When zinc cobaltite in R3m, rhombohedral is calculated with r2SCAN, Reuss's bound at 300 K, the bulk modulus in the Reuss approximation at room temperature from the r2SCAN meta-GGA is 202.3 GPa. When CoBO3 in R-3c, rhombohedral is calculated with r2SCAN, Reuss's bound at 300 K, the bulk modulus in the Reuss approximation at room temperature from the r2SCAN meta-GGA is 224.6 GPa. We ran r2SCAN, Reuss's bound at 300 K on V3Cr3Al2 in Ia-3d, cubic and found that its bulk modulus in the Reuss approximation at room temperature from the r2SCAN meta-GGA is 96.6 GPa. When Cu4ZnSn in F-43m is calculated with r2SCAN, Reuss's bound at 300 K, the bulk modulus in the Reuss approximation at room temperature from the r2SCAN meta-GGA is 112.9 GPa. We ran r2SCAN, Reuss's bound at 300 K on Na6ZnO4 in P63mc and found that its bulk modulus in the Reuss approximation at room temperature from the r2SCAN meta-GGA is 56.0 GPa. We ran r2SCAN, Reuss's bound at 300 K on BeSiO3 in Ibam, orthorhombic and found that its bulk modulus in the Reuss approximation at room temperature from the r2SCAN meta-GGA is 87.8 GPa. We ran r2SCAN, Reuss's bound at 300 K on calcium orthoborate in Pnnm, orthorhombic and found that its bulk modulus in the Reuss approximation at room temperature from the r2SCAN meta-GGA is 96.3 GPa. We ran r2SCAN, Reuss's bound at 300 K on YRhB2O6 in C2/c, monoclinic and found that its bulk modulus in the Reuss approximation at room temperature from the r2SCAN meta-GGA is 208.9 GPa.